Calculated properties

When a film of orthorhombic CuTe(001) on orthorhombic Zn₂SnO₄(001) [spinel (100)] is calculated with r2SCAN+rVV10, the minimum atom–atom distance between film and substrate is 2.66 Å and the interface dipole is -0.565 eV.
We ran r2SCAN+rVV10 on a film of orthorhombic LaRh(010) on cubic ScAuSn(100) and found that its minimum atom–atom distance between film and substrate is 2.74 Å and its interface dipole is -1.24 eV.
When a film of tetragonal Fe₂B(001) on monoclinic HfZrO₄(001) [ferroelectric hafnia (100)] is calculated with r2SCAN+rVV10, the minimum atom–atom distance between film and substrate is 1.96 Å and the interface dipole is 0.471 eV.
We ran r2SCAN+rVV10 on I41/amd YSi2(001) on R-3m CdCN2(01-12) and found that its minimum atom–atom distance between film and substrate is 1.97 Å and its interface dipole is 0.749 eV.
We ran r2SCAN+rVV10 on a film of cubic C(111) on chalcopyrite CuBS₂(103) and found that its minimum atom–atom distance between film and substrate is 1.65 Å.
When Pnma PtSi(101) on Pnma PbBr2(001) is calculated with r2SCAN+rVV10, the minimum atom–atom distance between film and substrate is 2.48 Å and the interface dipole is 0.368 eV.
We ran r2SCAN+rVV10 on a film of hexagonal Re(101̄0) on tetragonal Bi₂O₂Se(112) and found that its minimum atom–atom distance between film and substrate is 2.02 Å and its interface dipole is 0.987 eV.
We ran r2SCAN+rVV10 on a film of fcc Ni(100) on orthorhombic Ca₂Si(001) and found that its minimum atom–atom distance between film and substrate is 2.30 Å and its interface dipole is 2.46 eV.
We ran r2SCAN+rVV10 on a film of δ-Ni₂Si(001) on rhombohedral YOF(0001), lattice match 2 and found that its minimum atom–atom distance between film and substrate is 2.13 Å and its interface dipole is 0.893 eV.
We ran r2SCAN+rVV10 on a film of hexagonal Ti₂GaC(0001) on hexagonal WS₂(0001) and found that its minimum atom–atom distance between film and substrate is 2.46 Å and its interface dipole is 0.198 eV.
We ran r2SCAN+rVV10 on a film of delafossite PtCoO₂(0001) on scheelite-type CaZnF₄(112) and found that its minimum atom–atom distance between film and substrate is 2.01 Å and its interface dipole is 0.409 eV.
When a film of tetragonal NbP(001) on orthorhombic Ag₂GeO₃(001) is calculated with r2SCAN+rVV10, the minimum atom–atom distance between film and substrate is 2.12 Å and the interface dipole is -1.34 eV.
We ran r2SCAN+rVV10 on a film of rhombohedral Sb₂Te₂Se(0001) on cubic Si(111) and found that its minimum atom–atom distance between film and substrate is 2.61 Å.
We ran r2SCAN+rVV10 on a film of fcc Ag(111) on monoclinic PbTi₃O₇(001) and found that its minimum atom–atom distance between film and substrate is 2.26 Å and its interface dipole is -0.168 eV.
When P4/mmm FePt(001) on I-42d CuInTe2(001) is calculated with r2SCAN+rVV10, the minimum atom–atom distance between film and substrate is 2.59 Å and the interface dipole is -0.899 eV.
When a film of fcc Al(100) on rhombohedral B(112̄0) is calculated with r2SCAN+rVV10, the minimum atom–atom distance between film and substrate is 2.11 Å and the interface dipole is 0.832 eV.